Calculated properties

When thermally activated ALD of Rh on rhodium (211) with a Rh(hexafluoroacetylacetonato)(CO)2 half-cycle followed by the O3 half-cycle (doses: 10 Pa for 2 s then 100 Pa for 10 s, with 5 s purges, hfac: hexafluoroacetylacetonate) is calculated with a mean-field microkinetic model on optB88-vdW//rev-vdW-DF2 (worse than guessing on published processes) (remark: this model missed its lab check; every site acts as a step edge in the model; the precursor already loosens a ligand as it lands; the model has no sink for the precursor's carbon, so any that stays limits growth; crowding rests on a rough rule; saturation is unsure, as dense layers rebuild the surface; no growth of Rh, with solid RhO2 favoured; that may be false, as this functional puts deposition too far uphill), the net Rh GPC at 100 °C is 0.00 atoms/nm², the net Rh GPC at 200 °C is 0.00 atoms/nm² and the net Rh GPC at 300 °C is 0.00 atoms/nm².